Ca5CdWO6F6 in P1, (011) surface; r²SCAN; surface energy 0.79 J/m²